Formula, Space group, Case, Functional, Remark, Boron-11 hyperfine tensor eigenvalue closest to zero [MHz], ¹¹B principal hyperfine component A2 (intermediate in magnitude) [MHz], Boron-11 HFC principal value (largest in magnitude) [MHz], Core polarisation term of the ¹¹B isotropic HFCC [MHz]
h-BN, P63/mmc, "Be on B's site next to Be on B's site, at the measured lattice, charge 0, spin 1, about C1 symmetry, nucleus: B with 3 N at 1.42 to 1.44 Å, 1.42 Å from the atom with the most spin", hybrid DFT (HSE06), in a test radical the isotropic part was over 25% off the all-electron value, -7.49, -13.0, -13.4, 0.65